DFT results

crystal	space group	functional	C13 [GPa]	C33 [GPa]	C44 [GPa]
CaO2Zn	P-6m2	DFT (PBE)	64.68	187.8	60.57